Computed values

At the r²SCAN level, Pt$_2$In$_{14}$Ga$_3$O$_8$F$_{15}$ (No. 148) shows an electron effective mass m* of 0.58 m0.
According to r2SCAN+rVV10, C$_{19}$H$_{10}$BrCl$_3$O (No. 2) has an electron effective mass m* of 4.30 m0.
At the r2SCAN+rVV10 level, MnTi$_2$S$_6$ (No. 12) shows an electron effective mass m* of 0.78 m0.
According to r²SCAN, Li$_6$NI$_2$F (No. 59) has an electron effective mass m* of 0.39 m0.
According to r2SCAN+rVV10, C$_{14}$H$_{28}$MnN$_6$O$_4$S$_2$ (No. 2) has an electron effective mass m* of 5.20 m0.
According to r2SCAN+rVV10, CsEu2Cl5 (I4/mcm) has an electron effective mass m* of 1.00 m0.
According to r2SCAN+rVV10, NaCeSe$_4$ (No. 125) has an electron effective mass m* of 0.87 m0.
At the r2SCAN+U level, monoclinic In2UBr2Cl4 (C2/m) shows an electron effective mass m* of 29.00 m0.
According to r2SCAN+rVV10, Ba5Al2S8 (Cmce) has an electron effective mass m* of 0.99 m0.
At the r2SCAN+rVV10 level, AmS$_2$Cl$_2$ (No. 12) shows an electron effective mass m* of 4.20 m0.
At the r²SCAN level, SrGe2F11 (Ima2) shows an electron effective mass m* of 8.40 m0.
According to r²SCAN, Cs2LiF3 (C2/m) has an electron effective mass m* of 0.48 m0.